HSE06 predicts that Au2AsPO8 [C2] (+3.6% uniaxial strain along [010]) has a calculated band gap of 3.58 eV.

GGA-PBEsol predicts that HfGe2Si3N8 [No. 166] has an electron effective mass of 0.27 m_e.